With LDA, we obtain for RbScTeSe [No. 1] (remark: doubtful: it includes the strain energy of another functional's geometry) a ΔH_mix relative to RbScTe2 (R-3m) and RbScSe2 (R-3m) of 16.39 meV atom⁻¹.